Simulation summary

formula & space group & case & theory & remark & result \\
\hline
LuHTeSe & No. 6 & at the lattice parameters of YHTeSe & PET-MAD-S 1.6+D3(BJ) (machine-learned potential) & without LO-TO splitting & ω$_{max}$(Γ) 2380 1/cm \\
CoAlSi & P21/m & at 3 GPa & HSE03 & - & electronic density of states near the Fermi level (within about 0.2 eV) 0.378 states/eV per atom \\
Y-Cu-Al compound Y$_3$Cu$_2$Al & No. 123 & - & r2SCAN & - & electronic density of states near the Fermi level (within about 0.2 eV) 0.571 states/eV per atom; orientationally averaged unscreened plasma frequency 3.510 eV; basal-plane Drude plasma energy ħω_p 3.764 eV; Drude ħω_p (c-axis component) 2.938 eV; direction-averaged resistivity scaling figure of merit (ρ$_{0λ}$) 17.64 10⁻¹⁶ Ω m²; basal-plane resistivity scaling figure of merit (ρ$_{0λ}$) 15.83 10⁻¹⁶ Ω m² \\
Y-Zn-Sn compound Y$_2$Zn$_6$Sn & No. 164 & - & r2SCAN & - & formation enthalpy -0.35 eV per atom \\
BaMgS2 & Cmcm & - & HSE06 & - & calculated band-gap energy 3.26 eV \\
Ta2AlCo5 & C222 & +2.4% uniaxial strain along [100] & MACE-MPA-0 (machine-learned potential) & without LO-TO splitting & ω$_{max}$(Γ) 322 1/cm \\
ZrNb$_3$C$_2$N$_2$ & No. 47 & - & r2SCAN & - & a 3.168 angstrom; cell parameter along the b axis 4.521 angstrom; unit-cell parameter c 6.327 angstrom; D$_{calc}$ 7.733 g cm⁻³; mean nearest-neighbor separation 2.232 angstrom \\
phosphorus trifluoride & No. 40 & at 2 GPa & DD-RSH-CAM & - & calculated band-gap energy 10.59 eV \\
KNaGe$_2$H$_6$ & No. 6 & - & PET-MAD-S 1.6 (machine-learned potential) & doubtful: it relaxed to a cell whose proportions differ from the given one's by over 8% & shear modulus (VRH average) 4.40 GPa; modulus of elasticity (Hill average) 11.06 GPa; max. Γ phonon freq. (computed cell) 1852 1/cm; mixing enthalpy with respect to P21/m KGeH$_3$ and P21/m NaGeH$_3$ 16.03 meV atom⁻¹; Hill-averaged Poisson ratio 0.256; v$_L$ (polycrystal) 2.508 km s⁻¹ \\
Sr-Au-Bi compound Sr$_2$AuBi & No. 225 & at the lattice parameters of Sr$_2$AuSb & r2SCAN & - & mean nearest-neighbor separation 3.416 angstrom; average Bi-site bond length (8 nearest neighbors) 3.416 angstrom \\
SnPb3C2Ge2 & Pmm2 & -1.6% biaxial strain in the (001) plane & PBEsol & without LO-TO splitting & ω$_{max}$(Γ) 488 1/cm \\
Sc6AlN7 & Immm & - & r2SCAN & - & average volume per atom 11.0 Å^3/atom \\
YNaSTe & No. 160 & - & r2SCAN & - & average volume per atom 27.8 Å^3/atom \\
W$_2$SeS$_2$Te & No. 8 & -1% axial strain in the [001] direction & r²SCAN+rVV10 & without LO-TO splitting & ω$_{max}$(Γ) 419 1/cm \\
scandium gallium nitride ScGa$_4$N$_5$ & No. 87 & - & PBEsol & - & C$_{33}$ 310.6 GPa; C$_{44}$ 176.9 GPa; Hill-averaged Poisson ratio 0.243; v$_L$ (polycrystal) 7.770 km s⁻¹; v$_t$ (polycrystal) 4.528 km s⁻¹; elastic Debye temperature θ$_D$ 698.5 K \\
magnesium lead zinc selenide MgPbZnSe$_3$ & No. 156 & - & BLYP & doubtful: the cell is unstable against strain in DFT & C$_{11}$ 51.04 GPa; C$_{12}$ 27.96 GPa; C$_{13}$ 22.41 GPa; C$_{33}$ 61.03 GPa; C$_{44}$ -8.98 GPa \\
rhodium copper tin silicide Rh$_6$Cu$_3$Sn$_2$Si & No. 71 & - & optPBE-vdW & - & average volume per atom 14.4 Å^3/atom \\
hafnium tantalum niobium carbide Hf$_4$TaNbC$_6$ & No. 12 & - & HSE06 & - & average volume per atom 11.9 Å^3/atom \\
Cs$_4$AuIBrCl & No. 10 & - & PBEsol & - & compression modulus 12 GPa \\
4Hb-tantalum disulfide & - & under biaxial strain of -0.75% in the (11$\bar{2}$0) plane & HSE03 & - & electronic density of states near the Fermi level (within about 0.4 eV) 0.454 states/eV per atom \\
molybdenum silicide Mo$_3$Si$_2$ & No. 127 & - & LDA & - & electronic density of states near the Fermi level (within about 0.2 eV) 0.604 states/eV per atom \\
AlSiS & No. 166 & - & HSE06 & - & calculated smallest valence-to-conduction band gap at the same k-point 2.191 eV \\
Rb-Sr-Mg compound RbSrMg$_4$ & No. 216 & - & MS0 & - & average volume per atom 34.0 Å^3/atom \\
lead magnesium sulfide Pb$_4$MgS$_5$ & No. 166 & - & PBEsol & - & wavenumber of the lowest-lying optical phonon at the Brillouin zone centre (negative if imaginary) 34.94 1/cm \\
Au-Cu compound Au$_7$Cu & No. 225 & - & MACE-MPA-0 (machine-learned potential) & - & formation enthalpy 0.01 eV per atom \\
PtCu3 & Pm-3m & - & HSE06 & without LO-TO splitting & ω$_{max}$(Γ) 224 1/cm \\
In$_2$SSe$_2$ & No. 8 & - & r2SCAN & - & average volume per atom 28.9 Å^3/atom \\
cubic boron arsenide & No. 216 & +1.6% axial strain in the [110] direction & mBEEF & - & strain energy E$_s$ 3.392 meV atom⁻¹; applied uniaxial stress (σ > 0 for tension) 5.043 GPa \\
beryllium zinc sulfide BeZn$_3$S$_4$ & No. 215 & - & PBEsol & - & hole effective mass (harmonic mean over directions) 0.453 m₀; shear modulus (VRH average) 40.21 GPa; modulus of elasticity (Hill average) 103.9 GPa; C$_{11}$ 117.4 GPa; C$_{12}$ 65.86 GPa \\
zirconium diselenide & No. 11 & - & PET-OMAD-S (machine-learned potential) & - & average volume per atom 22.3 Å^3/atom \\
copper germanide Cu$_5$Ge & No. 65 & - & SevenNet-0 (machine-learned potential) & without LO-TO splitting & ω$_{max}$(Γ) 205 1/cm \\
silver cadmium gallium selenide AgCd$_2$GaSe$_4$ & No. 121 & - & LDA & - & C$_{44}$ 25.24 GPa; max. Γ phonon freq. (computed cell) 241.7 1/cm; Hill-averaged Poisson ratio 0.363; v$_L$ (polycrystal) 3.829 km s⁻¹; v$_t$ (polycrystal) 1.775 km s⁻¹; elastic Debye temperature θ$_D$ 201.9 K \\